Calculated properties

Task: estimate the a search for surface states (r2SCAN+rVV10) result for monoclinic ordered ZnSn0.5Si0.5N2 [Pc] (remark: may differ on a face or cut of like energy).
Answer: computed part of the gap that surface states fill 0.73 eV, computed reach of filled surface states into the gap 0.32 eV and computed reach of empty surface states into the gap 0.41 eV